Simulation summary

Task: estimate the r2SCAN result for a neutral Ni vacancy (V_Ni) in Br3CsNi (space group No. 194) (supercell size: 30 atoms).
Answer: average outward displacement of the defect's nearest neighbors 0.176 Å and greatest distance moved by any host atom 0.238 Å

Q: What does r2SCAN give for a neutral Sr vacancy (V_Sr) (6-fold site) in HfO6Sr4 (space group No. 167) (supercell size: 44 atoms)?
A: The average outward displacement of the defect's nearest neighbors is 0.116 Å and the greatest distance moved by any host atom is 0.257 Å.

Q: What does r2SCAN give for a neutral Ti-on-Al antisite in TiRu3Al2 (space group P4/mmm) (24-atom cell)?
A: The average outward displacement of the defect's nearest neighbors is 0.011 Å and the greatest distance moved by any host atom is 0.028 Å.

Task: estimate the r2SCAN result for neutral In on the Ba site (In_Ba) (18-fold site) in Ba3In5 (space group No. 194) (supercell size: 32 atoms).
Answer: average outward displacement of the defect's nearest neighbors 0.016 Å and greatest distance moved by any host atom 0.181 Å

Task: estimate the r2SCAN result for a neutral In-on-Ga antisite (site 1 of 2) in InGaAlAs3 (space group C2) (36-atom cell).
Answer: average outward displacement of the defect's nearest neighbors 0.133 Å and greatest distance moved by any host atom 0.140 Å

Task: estimate the r2SCAN result for neutral Ti on the As site (Ti_As) in As2BaO8Ti (space group No. 147) (supercell size: 36 atoms).
Answer: average outward displacement of the defect's nearest neighbors 0.121 Å and greatest distance moved by any host atom 0.188 Å

Task: estimate the r²SCAN+D3(BJ) result for a neutral Se vacancy (V_Se) (site 4 of 4) in Se8TaTiZr2 (space group No. 12) (supercell size: 24 atoms).
Answer: average outward displacement of the defect's nearest neighbors 0.009 Å and greatest distance moved by any host atom 0.020 Å

Q: What does r2SCAN give for a neutral Cr vacancy in AgCr4AlS8 (space group F-43m) (28-atom cell) (remark: not the ground state)?
A: The average outward displacement of the defect's nearest neighbors is 0.082 Å and the greatest distance moved by any host atom is 0.164 Å.

Q: What does r2SCAN give for neutral Zr on the Tl site (Zr_Tl) in CuSe3TlZr (space group No. 63) (supercell size: 36 atoms)?
A: The average outward displacement of the defect's nearest neighbors is -0.003 Å and the greatest distance moved by any host atom is 0.436 Å.

Task: estimate the r2SCAN result for a neutral Sc vacancy in Sc2MoAl3 (space group R-3m) (24-atom cell).
Answer: average outward displacement of the defect's nearest neighbors -0.003 Å and greatest distance moved by any host atom 0.119 Å

Task: estimate the HSE06 result for neutral Au on the Br site (Au_Br) (site 2 of 2) in AuBr3Cs4 (space group No. 65) (supercell size: 32 atoms).
Answer: average outward displacement of the defect's nearest neighbors 0.030 Å and greatest distance moved by any host atom 0.031 Å

Task: estimate the HSE06 result for a neutral O vacancy (site 1 of 6) in Al4GeSiO10 (space group Amm2) (48-atom cell).
Answer: average outward displacement of the defect's nearest neighbors 0.017 Å and greatest distance moved by any host atom 0.242 Å